Calculated properties

layered hexagonal (held flat) Zn0.67Mg0.33O with S on 2.08% of the anion sites, stress-free, one quasi-random Zn32Mg16O47S cell by DFT (PBEsol) (remark: not checked against measurements) => lattice parameter a 3.452 Å, c lattice parameter 4.406 Å